DFT results

Formula  Space group  Functional  HSE06 band gap pressure coefficient [meV per GPa]  dE_g/d(ln V) (HSE06) [eV]
CdK₄Rb₂P₂Te  R3̄m  HSE06, on r²SCAN's cells  136  -2.14